Calculated properties

r2SCAN meta-GGA gives K2BaIrO5 (Immm, orthorhombic) (4 GPa) a volume of 15.2 Å³/atom.

r2SCAN+D3(BJ)-ATM predicts that BaCaV2O7 (C2, monoclinic) (remark: doubtful) has an electron effective mass of 3.22 m_e.